Simulation summary

Task: estimate the HSE06 result for Sn4Se4S (Cm, monoclinic) (remark: doubtful: it includes the strain energy of another functional's geometry).
Answer: energy of mixing ΔE_mix (reference states: Sn4S5 and Sn4Se5, both in space group I4/m) 2.223 meV per atom